[r²SCAN] Cu2ZnTiSe4 (Pmn2_1): formation energy = -0.71 eV/atom
[r²SCAN] KLiZnTe2 (I-4m2), Va_Zn^{×}: M_tot(with vacancy) − M_tot(pristine) = 0.00 Bohr magnetons
[r2SCAN+rVV10] rock salt CrN: ρ = 6.21 g/cm^3, energy above the convex hull of competing phases = -326 meV per atom, cohesive energy Ec = 5.20 eV/atom; vs experiment: density 6.14 g/cm³ (cubic, theoretical), cohesive energy 5.14 eV per atom (NaCl type)
[r2SCAN+U, at the ground state's structure] Lu2GeO5 (C2/c): estimated energy of the trivalent cerium 5d state below the bottom of the conduction band = -0.20 eV